Computed values

At the r2SCAN+rVV10 level, ScZrN2 in P4/mmm shows a Wulff shape elongation of 1.03, an equilibrium crystal shape (ECS) flatness of 1, a weighted surface energy γ̄ (Wulff shape) of 1.777 J m⁻², an energy of formation of a 5 nm nanocrystal of -1.994 eV per atom and a sphericity of the Wulff shape of 0.81.
At the DFT-r2SCAN level, arsenic dissolved at low concentration in orthorhombic PdSi shows a dilute heat of solution of As of 0.66 eV, an arsenic solution energy E_sol at saturation of 0.91 eV, an As impurity relaxation volume Ω_rel of 3.7 Å3 and an excess of the dissolution enthalpy at saturation over its element-referenced value of 0.25 eV.
According to r2SCAN+rVV10, Bi3AuSe2 in P-3m1 has a magnetic moment per atom of 0.00 μB/atom.
At the r2SCAN+rVV10 level, PrIr3B2 in P6/mmm shows a mass density of 15.02 g/cm^3, an energy relative to competing phases of 24 meV/atom and a density of states at the Fermi energy of 0.19 per eV per atom.
At the DFT-r2SCAN level, LaRhPt2 in R-3m shows a formation energy from the elements of -0.89 eV per atom.
At the r2SCAN+U level, thortveitite-type Mn2As2O7 shows a shear modulus of 43 GPa and a tensile modulus of 114 GPa.
According to the study of a defect (r2SCAN+rVV10, against HSE06's band edges), silver-site nickel in Ag2HgGeSe3S in Cm has a defect formation energy E_f (EF at midgap, most favorable chemical potentials) of 0.52 eV.
At the DFT-HSE06 level, Sc23MoSe24S24 in P1 shows a computed bandgap of 1.77 eV.
According to DFT-r2SCAN, the (102) surface of CaCoC2 in Amm2 has a surface energy per unit area of 1.20 J m⁻².
At the DFT-HSE06 level, Tl4P2O7 in P-3m1 shows a computed bandgap of 3.64 eV.
At the DFT-r2SCAN level, PbGe3S4 in Pm shows a shear modulus of 20 GPa and a tensile modulus of 47 GPa.
At the RPBE level, a (001) slab of Ni4PdPt3 in P4mm shows a RPBE adsorption energy of H of -0.33 eV, a RPBE adsorption energy of S of -1.614 eV and a RPBE adsorption energy difference E_ads(H) − E_ads(S) of 1.28 eV.
At the r2SCAN+rVV10 level, Sr3In8Sn3 in Immm shows a magnetic moment per atom of 0.00 μB/atom.
According to r2SCAN+rVV10, a (20-3) slab of ordered PbBr0.5Cl1.5 in C2/m has a surface energy per unit area of 0.15 J m⁻².
According to DFT-r2SCAN, a (010) slab of Sm3GaC in Pnma has a surface energy per unit area of 1.12 J m⁻².
At the DFT-PBEsol level, a (101) slab of Ti5Te in C2/m shows a surface energy per unit area of 1.56 J m⁻².
According to DFT-r2SCAN, MnNi7 in P4/mmm has a shear modulus of 102 GPa and a tensile modulus of 261 GPa.
According to DFT-HSE06, CaZrO3 in R-3 has a computed bandgap of 6.56 eV.
According to DFT-r2SCAN, Co23B6 in Fm-3m has a formation energy from the elements of -0.09 eV per atom.
At the DFT-r2SCAN level, the (112) surface of LaFe2AsN in Cmcm shows a surface energy per unit area of 0.95 J m⁻².
At the the study of doping limits (r2SCAN+rVV10, against HSE06's band edges) level, BaAgSF in P4/nmm shows an upper limit of the Fermi level under n-type doping, measured down from the CBM of 1.15 eV.
According to DFT-HSE06, dolomite-type CaSn(BO3)2 has a min[E_CB2(k) − E_CB1(k)] for k near the CBM (HSE06, up to 5 eV) of 2.70 eV.
According to DFT-r2SCAN, ordered Mg0.5Hg0.5S in P-4m2 has a phonon frequency ω of the strongest Raman-active mode with ω > 50 cm⁻¹ of 53 1/cm, a scattering efficiency S of the strongest band at Raman shifts above 50 cm⁻¹ of 3043.9 10⁻⁹ per cm and steradian, a combined scattering efficiency of all Raman peaks above 50 cm⁻¹ (longitudinal optical phonons omitted) of 3564.7 10⁻⁹ per cm and steradian, an area fraction of the strongest peak in the Raman spectrum of 85 % and a highest zone-centre vibrational wavenumber excluding the longitudinal-optical (LO) shift of 347 1/cm.
According to r2SCAN, averaged at 300 K, over all directions, olivine-type Mg2SiS4 in Pnma has an average hole effective mass of 1.11 mₑ.
At the DFT-HSE06 level, Al2CO in R-3m shows a computed direct gap Eg^dir of 1.76 eV.
At the DFT-r2SCAN level, a (212) slab of VNi2Ir in P4/mmm shows a work function φ of 4.85 eV.
At the DFT-r2SCAN level, Sr2Rh3P3 in Immm shows a mass density of 6.61 g/cm^3, an energy relative to competing phases of 110 meV/atom, an energy of cohesion of 4.77 eV per atom and a density of states at the Fermi energy of 0.34 per eV per atom.
According to DFT-r2SCAN, Th3Tl5 in Cmcm has a shear modulus of 30 GPa and a tensile modulus of 79 GPa.
According to DFT-r2SCAN, a (112) slab of LiAg7 in P4/mmm has a surface energy per unit area of 0.88 J m⁻².
According to r2SCAN+rVV10, an interstitial nitrogen atom in Ga4SnSb2Te in I-42m (remark: may include the filling of a band) has a binding energy (BE) of one additional N atom of -2.16 eV.
According to DFT-r2SCAN, Sc4Ni2In5 in Pbam has a cell volume per atom of 20.1 Å³ per atom.
At the DFT-HSE06 level, Ti3Sn2O10 in Cmm2 shows a computed direct gap Eg^dir of 3.42 eV.